Simulation summary

[r2SCAN+rVV10] Na2ZnSiSe4 (space group No. 121): calculated density = 4.26 g/cm3, energy relative to competing phases = 25 meV atom⁻¹, atomisation energy per atom = 3.38 eV atom⁻¹
[HSE06, of the electrons alone, at long wavelengths] γ-TeO2 (space group P212121): optical anisotropy Δn = 0.117, refractive index (RI) = 2.023 [observed: TeO2 (phase not stated): refractive index 2.26 (single crystal, at 630 nm, anomalous Bragg diffraction geometry); TeO2 (tellurite, Pbca): size of the birefringence 0.35 (single crystal, at 671 nm)]
[r2SCAN meta-GGA] LiAgBr2 (space group No. 122): electronic contribution to the dielectric constant from r2SCAN = 3.29
[r2SCAN+rVV10] Cs3SbOSe3 (space group No. 36): position of the strongest Raman peak = 218 cm^-1, Raman efficiency of the most intense line above 50 cm⁻¹ = 990.8 10⁻⁹ per cm and steradian, total Raman scattering efficiency above 50 cm⁻¹ (excluding LO modes) = 2449.9 10⁻⁹ per cm and steradian, integrated intensity of the strongest Raman mode normalized to the total spectral area = 40 %, maximum zone-center phonon frequency without the nonanalytic correction = 692 cm^-1
[at 0 K, r2SCAN] Ba2WO5 (space group P4mm): largest clamped electro-optic coefficient = 12.59 pm/V, largest n³r at constant strain = 95.2 pm/V, n³r^S/ε in the optimum orientation (ε ∥ applied field) = 4.11 pm/V
[r2SCAN+rVV10] LiGeBS4 (space group No. 82): ΔHf = -0.7 eV atom⁻¹
[r2SCAN+D4] Sb2PoTe2 (space group No. 164): calculated density = 6.82 g/cm3, energy relative to competing phases = 30 meV atom⁻¹
[r2SCAN meta-GGA] FeCoSi4 (space group No. 123): calculated density = 4.97 g/cm3, energy relative to competing phases = 107 meV atom⁻¹, atomisation energy per atom = 4.91 eV atom⁻¹, density of states at the Fermi energy = 0.57 per eV per atom
[r2SCAN meta-GGA] Ag2Pb3Bi (space group No. 42): calculated density = 10.98 g/cm3, energy relative to competing phases = 37 meV atom⁻¹, atomisation energy per atom = 2.71 eV atom⁻¹, density of states at the Fermi energy = 0.43 per eV per atom
[r2SCAN meta-GGA] Ca3Sb (space group No. 176): computed energy band gap = 0.0 eV
[r2SCAN+rVV10] K3Au4Zn5 (space group No. 164): maximum plasma frequency over all directions = 6.06 eV, ħω_p,max − ħω_p,min = 4.27 eV
[r2SCAN meta-GGA] Mo2FeB2 (space group P4/mbm): elastic shear modulus = 186.5 GPa, Young's modulus (Y) = 460 GPa
[r2SCAN+rVV10] ordered K0.5Na0.5Te (space group No. 194): εs = 7
[PBEsol, for the best-conducting or the mean polarisation] Li6Cu4P5 (space group I-4), wavelength: 633, thickness: 10: energy ħω_pl of the lowest plasma resonance (highest-conductivity or mean polarisation) = 2.46 eV
[r2SCAN meta-GGA] antiperovskite Ca3SbN: electron effective mass for density of states calculations = 0.53 m_0, electron effective mass in the lightest direction = 0.29 m_0, maximum directional electron effective mass = 0.29 m_0, interband spacing to the next-higher band at the electron band edge = 0.00 eV, DOS effective mass md* for holes = 0.61 m_0, mh* along the lightest direction = 0.32 m_0
[r2SCAN+rVV10, from the optical spectrum] AuGe2SbTe4 (space group No. 65): Drude plasma energy ħω_p = 3.82 eV
[r2SCAN+rVV10] Ca3Ti2ON4 (space group Immm): average volume per atom = 14 Å^3/atom
[DFT (PBEsol)] BaPtAs (space group No. 187): computed energy band gap = 0.0 eV
[Boltzmann equation in PET-OMat, on a structure that the potential relaxed and DFT didn't] cobalt arsenic sulfide (CoAsS) (space group No. 198), temperature: 300: average lattice thermal conductivity at 300 K from the Boltzmann transport equation with a machine-learned potential = 23.58 W/(m·K), lattice thermal conductivity (LTC) along the highest-LTC direction, MLFF-based BTE, 300 K = 23.58 W/(m·K), Boltzmann-transport lattice thermal conductivity κl along the poorest-conducting direction at 300 K from a machine-learned force field = 23.58 W/(m·K), ratio of largest to smallest principal lattice thermal conductivity at 300 K from the phonon Boltzmann equation with a machine-learnt potential = 1.00, average lattice thermal conductivity without isotope scattering at 300 K from the Boltzmann transport equation with a machine-learned interatomic potential = 23.65 W/(m·K), mode-averaged relative phonon linewidth ⟨Γ/ω⟩ (MLFF + BTE, 300 K) = 0.3 %
[r2SCAN+D4] WMo2Se6 (space group P3m1): electron effective mass m* = 0.77 m_0
[HSE06 hybrid DFT] Cs2LiScCl6 (space group No. 225): computed direct gap Eg^dir = 5.38 eV
[r2SCAN+rVV10] NaAgTe6 (space group No. 65): average volume per atom = 29 Å^3/atom
[r2SCAN+rVV10] ThHg (space group No. 221): calculated density = 13.08 g/cm3, atomisation energy per atom = 3.80 eV atom⁻¹, density of states at the Fermi energy = 0.852 per eV per atom
[DFT (PBEsol)] LiLu2Pd3 (space group No. 123): ΔHf = -0.8 eV atom⁻¹